DFT results

[r²SCAN] nickel monophosphide (NiP) in Pbca, (0 0 1) slab (remark: on (001), S next to Ni, H to P): r2SCAN activation energy for H2S dissociation from the gas phase = 0.01 eV, H2S dissociation barrier relative to the adsorbed molecule at the r2SCAN level = 0.43 eV, TS energy for H2S bond scission calculated with the r2SCAN meta-GGA = 0.01 eV, dissociative chemisorption energy of H2S with fragments on neighbouring sites at the r²SCAN level = -0.58 eV